DFT results

1. TaNiGa2 (space group P4/mmm, no. 123): GGA-PBEsol formation energy per atom -0.29 eV atom⁻¹
2. Ni7LiCu4 (space group Pmm2, no. 25): SevenNet-0 (machine-learned potential) formation energy per atom 0.00 eV atom⁻¹
3. Pt2CuAgGa4 (space group Pm): MACE-MPA-0 (machine-learned potential) formation energy per atom -0.34 eV atom⁻¹
4. PbCdSe2 (space group Pmc2_1, no. 26): LDA (remark: doubtful: it includes the strain energy of another functional's geometry) formation energy per atom -0.37 eV atom⁻¹
5. Ta2Sn (space group I4/mmm): HSE formation energy per atom -0.10 eV atom⁻¹
6. ordered Mg0.5Zn0.25Cd0.25O (space group P1, no. 1), chemically ordered, P1: SevenNet-0 (machine-learned potential) formation energy per atom -1.92 eV atom⁻¹
7. Cd3Hg3S2Te4 (space group P3m1, no. 156): PET-MAD-S 1.6 (machine-learned potential) formation energy per atom -0.40 eV atom⁻¹
8. Zr2Sn2S7Se (space group Cm): r²SCAN formation energy per atom -1.06 eV atom⁻¹
9. GaLuO3 (space group P2/m): SevenNet-0+D3(BJ) (machine-learned potential) formation energy per atom -2.53 eV atom⁻¹
10. MgZr3Ir2NiIn2 (space group Amm2, no. 38): mBEEF (remark: doubtful: it includes the strain energy of another functional's geometry) formation energy per atom -0.65 eV atom⁻¹
11. V2Ru (space group P-3m1, no. 164): r2SCAN+rVV10 formation energy per atom -0.37 eV atom⁻¹
12. Ti8Cr (space group I4/mmm, no. 139): GGA-PBEsol formation energy per atom 0.08 eV atom⁻¹